First-principles data

Q: What does r2SCAN+rVV10//rev-vdW-DF2 give for *Mo(CH$_{3}$)F$_{5}$ + *H → *MoF$_{5}$ + *CH$_{4}$ on Mo(321) (remark: this method puts whole depositions too far uphill)?
A: The reaction energy relative to isolated adsorbed species, without coadsorbate interactions is -0.65 eV.

Task: estimate the PBEsol (partly with r2SCAN force constants) + T-matrix and Boltzmann transport result for rhodium on a lattice site (RhGe) in diamond-cubic Ge (space group Fd-3m) (charge -1, no free-carrier scattering, 1e20 defects/cm³) (remark: the same calculation in r2SCAN missed its lab check on dopants that give free carriers; rough, as its electronic state depends on the k-points; the host's gap nearly or wholly closes in this functional; the force constants are rough; sensitive to a small gap between the defect's levels).
Answer: lattice thermal conductivity κ$_{L}$ at 200 K 21.9 W m⁻¹ K⁻¹, lattice thermal conductivity κ$_{L}$ at 400 K 14.5 W m⁻¹ K⁻¹ and lattice thermal conductivity κ$_{L}$ at 600 K 10.9 W m⁻¹ K⁻¹

Task: estimate the CCSD(T)//ωB97X-D3(BJ) result for the process CF$_{3}$OCH$_{3}$(g) + e⁻ → CF$_{3}$OCH$_{2}$(g) + H⁺(g) + 2e⁻ (parent molecule: methyl trifluoromethyl ether).
Answer: 0 K thermochemical limit for the reaction 17.88 eV

Task: estimate the LAK on r2SCAN geometries result for an O atom (neighbours Ga at 1.84 Å (which has 4 O), Zn at 1.94 Å (4 O), In at 2.08 Å (5 O); 3.29 Å from the defect) at an O vacancy (charge 0; the missing O was bonded to 1 In, 1 Ga and 1 Zn; nearest metals Zn at 1.6 Å, Ga at 1.8 Å, In at 2.5 Å, Zn at 2.6 Å and In at 3.1 Å) in underdense amorphous InGaZnO$_{4}$ of density 5.24 g/cm³ (remark: such values missed their lab check; a learned potential made the glass).
Answer: electric quadrupole coupling constant C_Q of the O-17 nucleus 3.98 MHz and electric-field-gradient (EFG) asymmetry η 0.32

Q: What does HSE06-D3(BJ)//r2SCAN+rVV10 give for the reaction Al(HCOO)* + F* + HCOOH(g) → Al(HCOO)2* + HF(g) at a top Al atom (originally bonded to 2 O and 2 F) on amorphous Al$_{2}$O$_{3}$ with 7.2 F/nm² (1.11 nm² cell) (remark: not checked against measurements; a state may be metastable; one patch of a glass that a learned potential made; the surface is metastable, as it has a lower form)?
A: The energy change on ligand uptake is 0.14 eV.

Task: estimate the r2SCAN+rVV10 result for praseodymium-doped tetragonal HfO$_{2}$ (space group P42/nmc) with Pr on 12.5% of its cation sites and compensating vacancies on 3.12% of its O sites (stress-free, one quasi-random Hf28Pr4O62 cell) (remark: the tetragonal cell is distorted, and is tetragonal only on average).
Answer: crystal volume per cation-sublattice site 33.94 Å³

Q: What does HSE06 (relaxed in HSE06) give for interstitial H in amorphous In-Ga-Zn-O with an In:Ga:Zn atomic ratio of 1:2:1 (171-atom sample no. 5, Fermi level at the conduction band minimum, against ½H2) (remark: a learned potential made the glass; not checked against measurements; includes a lasting rearrangement of the glass)?
A: The minimum E$_{form}$ over sites (q = -1, hydroxyl next to 2 trapped electrons) is -0.58 eV.

Q: What does rev-vdW-DF2 give for the reaction Rh(acac)(cod)(g) + 11 (CH3)2NNH2(g) → Rh(s) + 11 CH3NCH2(g) + 11 HCN(g) + 2 CO(g) + 41/2 H2(g) (acac: acetylacetonate, cod: 1,5-cyclooctadiene) (remark: this method missed its lab check, putting depositions too far uphill)?
A: The electronic energy change of the reaction, ΔE is 24.14 eV, the reaction free energy ΔG(T = 200 °C, p$_{i}$ = 1 bar for each gas) is -4.55 eV, the reaction free energy ΔG(T = 300 °C, p$_{i}$ = 1 bar for each gas) is -9.28 eV and the reaction free energy ΔG(T = 400 °C, p$_{i}$ = 1 bar for each gas) is -14.07 eV.

Task: estimate the r2SCAN meta-GGA result for an O atom (bonded to 4 In; 3.28 Å from the defect) at an O vacancy (charge +2; the missing O was bonded to 3 In; nearest metals In at 2.2 Å, In at 2.4 Å, In at 2.6 Å, In at 3.2 Å and In at 3.6 Å) in amorphous In2O3 (remark: not checked against measurements; a learned potential made the glass; without the cell's charged background, about 0.2 eV higher per unit of positive charge; with the core hole its sign may differ).
Answer: O 1s binding energy shift in the initial-state approximation, relative to the O mean in the pristine film 0.28 eV and O 1s binding energy shift in the initial-state approximation, relative to the same atom without the defect 0.13 eV

Task: estimate the r2SCAN + T-matrix and Boltzmann transport result for a copper interstitial (Cu$_{\mathrm{i}}$) in BN (space group F-43m) (charge +1, no free-carrier scattering, 1e20 defects/cm³) (remark: this method missed its lab check on dopants that give free carriers; the defect's scattering is probably a little low; may not be converged in the phonon mesh).
Answer: lattice thermal conductivity κ$_{L}$ at 200 K 281 W m⁻¹ K⁻¹, lattice thermal conductivity κ$_{L}$ at 400 K 224 W m⁻¹ K⁻¹ and lattice thermal conductivity κ$_{L}$ at 600 K 203 W m⁻¹ K⁻¹

Q: What does r2SCAN+rVV10 give for the reaction Hf(OiPr)4 → Hf(OiPr)3* + OiPr* (Hf(OiPr)4 = tetraisopropoxohafnium) at a full inhibitor layer of butanethiol (bound by BuSH → C4H9* + S* + ½ H2; 2.7 per nm²) on bare W(110) surface (1.48 nm² cell) (remark: an unconfirmed saddle; the inhibitors move aside, over an unknown barrier)?
A: The transition-state Hf–O distance (reacting atoms) is 3.15 angstrom, the transition-state Hf–W distance (reacting atoms) is 4.13 angstrom and the transition-state O–W distance (reacting atoms) is 1.99 angstrom.

Task: estimate the rev-vdW-DF2//r2SCAN+rVV10 result for trimethyl(pyrrolidino)silane adsorbed on β-Si3N4(0001) with 6.0 NH2 and 6.0 NH per nm² (coverage 0.67 per nm², intact) (remark: not checked against measurements).
Answer: ΔE$_{ads}$ (negative means binding) -0.59 eV

Task: estimate the DFT (PBEsol) result for Si on Ru's site paired with one Ru vacancy in Ru2Si (space group Pnma) (remark: not checked against measurements).
Answer: E$_{bind}$ for Ru vacancy and Si on Ru's site (energy cost of separating the pair) 0.08 eV

Task: estimate the HSE06 hybrid DFT result for H_i near the a-Al$_{2}$O$_{3}$/a-InGa$_{3}$Zn$_{2}$O$_{8}$ interface (4.0 Å into the amorphous InGa3Zn2O8 from interface 1, bonded to 1 O at charge +1, bonded to 1 Ga + 1 Zn at charge -1) (remark: one site in one model; one charge is only metastable; includes a wider rearrangement of the stack; this method missed its lab check; includes rebonding).
Answer: configuration-coordinate difference ΔQ between the +1 and 0 charge states 16.3 amu^½ Å

Task: estimate the RPBE on rescaled r2SCAN geometries result for Ar trapped at a vacancy in Cu (space group Fm-3m) (Ar next to 12 Cu) (remark: not checked against measurements; the small cell strains the interstitial, raising its energy).
Answer: ZPE-uncorrected E$_{bind}$(Ar_i–vacancy) with attraction taken as positive 3.60 eV and energy released when the vacancy captures an interstitial Ar atom (positive if exothermic, with r²SCAN zero-point correction) 3.61 eV

Task: estimate the PW6B95-D3(BJ)//ωB97X-D3(BJ) result for an intermediate of the gas-phase oxidative addition Ru(chd)(CO)2 + HCl → RuH(chd)Cl(CO)2 (singlet, with both the old and the new bonds; chd: 1,3-cyclohexadiene) (remark: not checked against measurements).
Answer: relative enthalpy at 298 K (vs. separated reactants) -27.5 kJ/mol

Q: What does PBE0-D3(BJ)//ωB97X-D3(BJ) give for the process TiF$_{2}$(NH$_{2}$)(g) + e⁻ → TiF(NH$_{2}$)(g) + F⁺(g) + 2e⁻ (remark: not checked against measurements)?
A: The 0 K thermochemical limit for the reaction is 23.80 eV.

Q: What does B2GP-PLYP-D3(BJ)//ωB97X-D3(BJ) give for the gas-phase dissociative electron attachment e⁻ + SbCl2(SMe) → SbCl(SMe) + Cl⁻ (remark: not checked against measurements)?
A: The 0 K thermochemical limit for the reaction is -0.15 eV.

Task: estimate the HSE06 hybrid DFT result for an iridium-on-hafnium substitution (IrHf) in monoclinic HfO$_{2}$ (in its lowest form at each charge) (remark: the supercell may bias an open shell's anisotropy; not checked against measurements).
Answer: ΔE$_{f}$ (q = 0) at a hydrostatic volume change ΔV/V$_{0}$ = -1.5% -27 meV, ΔE$_{f}$ (q = 0) at a hydrostatic volume change ΔV/V$_{0}$ = +1.5% 33 meV, ΔE$_{form}$ (-2% biaxial strain, (001) plane, q = 0) -224 meV, ΔE$_{form}$ (+2% biaxial strain, (001) plane, q = 0) 156 meV, change in defect formation energy at -1% strain under uniaxial stress along [100], charge state 0 2 meV and change in defect formation energy at +1% strain under uniaxial stress along [100], charge state 0 1 meV

Q: What does r2SCAN+rVV10 give for the band of the bend of SiH bonded to three Si (the lower in wavenumber of 2 such; one mode per cell) at the reacting site before the step SiH3CH3(g) → SiH2CH3* + H* (at two bonded surface atoms (bare Si and bare Si)) on Si(110) covered with hydrogen except at the reacting site (1.3 nm² cell)?
A: The wave number (harmonic) is 588 cm-1 and the harmonic wavenumber with deuterium substituted for hydrogen is 431 cm-1.

Task: estimate the r2SCAN meta-GGA result for an O atom (bonded to 2 In and 1 Zn; to 3 In and 1 Zn without the defect; 3.51 Å from the defect) at interstitial H (charge -1; as a hydroxyl; nearest metals In at 2.4 Å, In at 2.5 Å, In at 2.6 Å, In at 2.7 Å and In at 2.9 Å) in amorphous In-Ga-Zn oxide (In:Ga:Zn = 10:1:1) (remark: not checked against measurements; a learned potential made the glass; the structure isn't a minimum in HSE06; it may ionize in a larger cell; metals trap two of the electrons, and in HSE06 such forms are almost never as stable as charge +1; includes a lasting rearrangement of the glass; without the cell's charged background, about 0.2 eV higher per unit of positive charge; with the core hole its sign may differ).
Answer: O 1s binding energy shift in the initial-state approximation, relative to the O mean in the pristine film 0.11 eV and O 1s binding energy shift in the initial-state approximation, relative to the same atom without the defect -0.15 eV

Q: What does r2SCAN+rVV10 give for TiCl$_{4}$ on GaN(10-10) capped by one F per surface Ga and one H per surface N (coverage 1.01 per nm², reacted: split into TiFCl3 (with F from the surface, on F) and Cl (on Ga), 1 Ti-Cl bond opened) (remark: not checked against measurements; other products may be lower)?
A: The adsorption energy with surface reaction, referenced to the gas-phase molecule (exothermic negative) is -1.72 eV.

Q: What does scalar-relativistic Hartree-Fock give for the Zn + Sn system (two neutral atoms in free space) (lowest electronic state found, classical scattering by the repulsive part of the potential, by centre-of-mass energy) (remark: not checked against measurements)?
A: The MTCS at 100 eV is 4.47 Å², the MTCS at 300 eV is 2.88 Å², the MTCS at 1000 eV is 1.56 Å² and the MTCS at 3000 eV is 0.824 Å².

Task: estimate the optB88-vdW//PBE0-D3(BJ) result for the gas-phase reaction AlH2(N(CH3)2) → AlH3 + CH3NCH2 (remark: the same calculation in ωB97M-V missed its lab check on main-group barriers; the saddle lies below the separated products).
Answer: transition-state enthalpy relative to reactants at 298 K, one step 140.3 kJ/mol